When Ga4SbSe3 [I4/mmm] is calculated with MACE-MPA-0 (machine-learned potential), the volume is 21.8 Å³ per atom.
When ScPt2Zn [Fm-3m] is calculated with PET-MAD-S 1.6 (machine-learned potential), the volume is 15.8 Å³ per atom.
We ran LDA on KLiCdO2 [C2/m] and found that its volume is 14.4 Å³ per atom.
When FeTi2Si2 [P4/mbm] is calculated with WC, the density of states within about 0.2 eV of the Fermi level is 0.613 states/eV per atom, the spin polarisation near the Fermi level is -11.33 % and the largest spin moment on one atom is 0.845 μB.
We ran HSE06 on CaCdAs [C2/m] (at the lattice parameters of CaZnAs) and found that its calculated smallest direct gap is 1.564 eV, its shear modulus (Hill average) is 24.19 GPa, its Young's modulus (Hill average) is 65.66 GPa, its Poisson's ratio (Hill average) is 0.357, its longitudinal speed of sound in a polycrystal is 4.466 km/s and its transverse speed of sound in a polycrystal is 2.105 km/s.
We ran HSE06 on Ba2SrPbTe4 [P2/m] (on the lattice of Ba2SrCaTe4) and found that its calculated smallest direct gap is 2.604 eV.
We ran HSE06 on Ba3Mg4Zn2Sb6 [P31m] (-0.8% uniaxial strain along [11-20]) and found that its mean electron mass is 0.30 electron masses.
When RbIn2TiCl6 [R3] is calculated with PBEsol, the energy of formation is -1.36 eV per atom.
When KNa2YCl6 [R3] (+3% biaxial strain in the (0001) plane) is calculated with HSE06, the volume is 29.7 Å³ per atom.
We ran PBEsol+SOC on MnNi5Ga2 [I4/mmm] (remark: not the ground state) and found that its net moment is 0.59 μB per atom.
When MoCo [Pnma] is calculated with HSE06, the density of states within about 0.2 eV of the Fermi level is 0.692 states/eV per atom.
We ran HSE06 on Pd3Se4 [C2/m] (-0.5% uniaxial strain along [100]) and found that its calculated band gap is 0.00 eV.